First-principles data

Formula; Space group; Case; Theory; Remark; Result
pristine Si(001)(2×1); -; "band of the Si-C stretch of CH3 bonded to Si (mixed with the wag of SiH2 bonded to C and Si; one mode per cell) at the reacting site after the step SiH3CH3(g) → SiH2CH3* + H* (at the two atoms of one dimer (bare Si and bare Si)), 2.4 nm² cell"; GGA-PBEsol; the product may have lower forms; harmonic normal-mode frequency 697 cm-1
alpha-quartz SiO2; P3221; P on Si's site next to interstitial O, charge +1, C1 symmetry, local vibrational mode: the 2nd highest of 2, shared by the defect's P and O, in a phonon gap; HSE06 at r2SCAN's lattice; its lab check passed, but had no case like this; mode frequency (harmonic) 954 cm-1